First-principles data

r²SCAN run on hexagonal zirconium nitride in P6_3/mmc finished: E_f = -2.0 eV/atom; vs measured: ZrN (Fm-3m): formation enthalpy -87 kcal/mol (298 K)